amorphous InGaZnO4, O atom (bonded to 1 In, 1 Ga and 2 Zn at 1.90 to 2.17 Å) (the lower in coupling of 2 such), defect-free, quenched sample 5
functional: r²SCAN with semicore states
remark: such values missed their lab check; a learned potential made the glass
quadrupole coupling C_Q of ¹⁷O: -2.92 MHz